Calculated properties

Formula & Space group & Theory & Result \\
\hline
Zr2V3Pt & P63/mmc & DFT (r2SCAN) & 11 component of the elastic stiffness tensor in Voigt notation 225 GPa; 12 component of the elastic stiffness tensor in Voigt notation 103 GPa; 13 component of the elastic stiffness tensor in Voigt notation 118 GPa; 33 component of the elastic stiffness tensor in Voigt notation 303 GPa; 44 component of the elastic stiffness tensor in Voigt notation 77.5 GPa \\
Ba4CaMg3 & Pmmm & DFT (r2SCAN) & 44 component of the elastic stiffness tensor in Voigt notation 2.5 GPa; 55 component of the elastic stiffness tensor in Voigt notation 15.7 GPa; 66 component of the elastic stiffness tensor in Voigt notation 15.4 GPa \\
CaMg$_5$Se$_6$ (calcium magnesium selenide) & C2/m & DFT (r2SCAN) & 11 component of the elastic stiffness tensor in Voigt notation 120 GPa; 12 component of the elastic stiffness tensor in Voigt notation 34.9 GPa; 13 component of the elastic stiffness tensor in Voigt notation 34.3 GPa; 22 component of the elastic stiffness tensor in Voigt notation 119 GPa; 23 component of the elastic stiffness tensor in Voigt notation 33.8 GPa; 33 component of the elastic stiffness tensor in Voigt notation 121 GPa \\
Sc$_5$RuCu$_4$ intermetallic & P4/mmm & DFT (r2SCAN) & 11 component of the elastic stiffness tensor in Voigt notation 170 GPa; 12 component of the elastic stiffness tensor in Voigt notation 74.9 GPa; 13 component of the elastic stiffness tensor in Voigt notation 75.7 GPa; 33 component of the elastic stiffness tensor in Voigt notation 149 GPa; 44 component of the elastic stiffness tensor in Voigt notation 49.2 GPa; 66 component of the elastic stiffness tensor in Voigt notation 50.8 GPa \\
Zr$_2$Ni$_2$Rh$_4$B (zirconium nickel rhodium boride) & I4/mmm & DFT (r2SCAN) & 11 component of the elastic stiffness tensor in Voigt notation 364 GPa; 12 component of the elastic stiffness tensor in Voigt notation 136 GPa; 13 component of the elastic stiffness tensor in Voigt notation 169 GPa; 33 component of the elastic stiffness tensor in Voigt notation 322 GPa; 44 component of the elastic stiffness tensor in Voigt notation 89.3 GPa; 66 component of the elastic stiffness tensor in Voigt notation 74.4 GPa \\
SnGeO$_4$ & Cmmm & DFT (r2SCAN) & 11 component of the elastic stiffness tensor in Voigt notation 477 GPa; 12 component of the elastic stiffness tensor in Voigt notation 8.5 GPa; 13 component of the elastic stiffness tensor in Voigt notation 211 GPa; 22 component of the elastic stiffness tensor in Voigt notation 473 GPa; 23 component of the elastic stiffness tensor in Voigt notation 117 GPa; 33 component of the elastic stiffness tensor in Voigt notation 478 GPa \\
La$_2$Mg$_4$AgAu intermetallic & Amm2 & DFT (r2SCAN) & 44 component of the elastic stiffness tensor in Voigt notation 27.0 GPa; 55 component of the elastic stiffness tensor in Voigt notation 24.2 GPa; 66 component of the elastic stiffness tensor in Voigt notation 44.6 GPa \\
CuF2·2H2O & C2/m & r2SCAN+rVV10 & 44 component of the elastic stiffness tensor in Voigt notation 20.5 GPa; 55 component of the elastic stiffness tensor in Voigt notation 33.0 GPa; 66 component of the elastic stiffness tensor in Voigt notation 25.2 GPa; 15 component of the elastic stiffness tensor in Voigt notation 19.4 GPa; 25 component of the elastic stiffness tensor in Voigt notation 30.9 GPa; 35 component of the elastic stiffness tensor in Voigt notation 34.4 GPa \\
SnSbSe3 & P21/m & r2SCAN+rVV10 & 44 component of the elastic stiffness tensor in Voigt notation 9.7 GPa; 55 component of the elastic stiffness tensor in Voigt notation 9.5 GPa; 66 component of the elastic stiffness tensor in Voigt notation 10.2 GPa; 15 component of the elastic stiffness tensor in Voigt notation -1.3 GPa; 25 component of the elastic stiffness tensor in Voigt notation 1.9 GPa; 35 component of the elastic stiffness tensor in Voigt notation -0.2 GPa \\
Nb$_5$WMo$_4$ intermetallic & P4/mmm & DFT (r2SCAN) & 11 component of the elastic stiffness tensor in Voigt notation 395 GPa; 12 component of the elastic stiffness tensor in Voigt notation 149 GPa; 13 component of the elastic stiffness tensor in Voigt notation 150 GPa; 33 component of the elastic stiffness tensor in Voigt notation 396 GPa; 44 component of the elastic stiffness tensor in Voigt notation 57.7 GPa; 66 component of the elastic stiffness tensor in Voigt notation 56.8 GPa \\
CrSiTe$_3$ & R$\bar{3}$ & r2SCAN+rVV10 & 15 component of the elastic stiffness tensor in Voigt notation -4.5 GPa \\
BaAg2Te2 & P-1 & r2SCAN+rVV10 & 45 component of the elastic stiffness tensor in Voigt notation 0.8 GPa; 46 component of the elastic stiffness tensor in Voigt notation -3.3 GPa; 56 component of the elastic stiffness tensor in Voigt notation -3.7 GPa \\
Cs$_3$Rb$_2$TlCl$_6$ (cesium rubidium thallium chloride) & C2/m & r2SCAN+rVV10 & 46 component of the elastic stiffness tensor in Voigt notation -3.9 GPa \\
GaAlVF6 & P312 & r2SCAN+U & 11 component of the elastic stiffness tensor in Voigt notation 93.1 GPa; 12 component of the elastic stiffness tensor in Voigt notation 55.8 GPa; 13 component of the elastic stiffness tensor in Voigt notation 27.4 GPa; 33 component of the elastic stiffness tensor in Voigt notation 39.4 GPa; 44 component of the elastic stiffness tensor in Voigt notation 10.0 GPa; 15 component of the elastic stiffness tensor in Voigt notation 2.8 GPa \\
Pd(O$_2$)F$_2$ & P$\bar{1}$ & r2SCAN+rVV10 & 11 component of the elastic stiffness tensor in Voigt notation 44.8 GPa; 12 component of the elastic stiffness tensor in Voigt notation 20.8 GPa; 13 component of the elastic stiffness tensor in Voigt notation 29.7 GPa; 22 component of the elastic stiffness tensor in Voigt notation 66.9 GPa; 23 component of the elastic stiffness tensor in Voigt notation 41.9 GPa; 33 component of the elastic stiffness tensor in Voigt notation 101 GPa \\
HfFe4Si2 & Pnnm & DFT (r2SCAN) & 11 component of the elastic stiffness tensor in Voigt notation 222 GPa; 12 component of the elastic stiffness tensor in Voigt notation 152 GPa; 13 component of the elastic stiffness tensor in Voigt notation 150 GPa; 22 component of the elastic stiffness tensor in Voigt notation 247 GPa; 23 component of the elastic stiffness tensor in Voigt notation 78.3 GPa; 33 component of the elastic stiffness tensor in Voigt notation 264 GPa \\